## orthorhombic Mg4N2HF in Imma, orthorhombic
GGA-PBEsol results
remark: doubtful: the cell and its end members may not have kept one structure
E_mix (ref. Mg2NF and Mg2NH, both Fd-3m): 4.487 meV/atom

## Mg8N4H3F in R-3m
r²SCAN results
remark: doubtful: the cell and its end members may not have kept one structure
E_mix (ref. Mg2NF and Mg2NH, both Fd-3m): 3.083 meV/atom